DFT results

RhCo (space group No. 166) by PBE+D2 → near-Fermi-level density of states (DOS, window half-width ≈ 0.2 eV) 1.400 states/eV per atom, Fermi-surface average of vF 3.640 10⁵ m/s, spin polarization near the Fermi level -27.48 %, maximum local spin moment 1.900 μ_B
B2 RuAl(110), 8.5 Å thick film by GGA-PBEsol → near-Fermi-level density of states (DOS, window half-width ≈ 0.2 eV) 0.876 states/eV per atom
Ru, (10-10)-cut slab, slab thickness of about 9 Å by PBE+D2 → near-Fermi-level density of states (DOS, window half-width ≈ 0.2 eV) 1.318 states/eV per atom
ZrPt, (001)-cut slab, around 8 angstroms thick, outermost platinum swapped out for silicon by GGA-PBE → near-Fermi-level density of states (DOS, window half-width ≈ 0.2 eV) 0.873 states/eV per atom
tetragonal WSi2(001), 3.9 Å thick film by WC → near-Fermi-level density of states (DOS, window half-width ≈ 0.2 eV) 1.105 states/eV per atom
InGaBi2(001) (space group No. 115), 19.0 Å thick film by DFT-LDA (remark: doubtful: the k-mesh, or the interpolation on it, may be too coarse) → near-Fermi-level density of states (DOS, window half-width ≈ 0.2 eV) 0.295 states/eV per atom
FeB-type TiSi(100) (space group No. 62), 12.9 Å thick film by GGA-PBE → near-Fermi-level density of states (DOS, window half-width ≈ 0.2 eV) 0.509 states/eV per atom
CoAg(11-20) (space group No. 187), 6.7 Å thick film by GGA-PBE → near-Fermi-level density of states (DOS, window half-width ≈ 0.2 eV) 1.127 states/eV per atom, maximum local spin moment 1.839 μ_B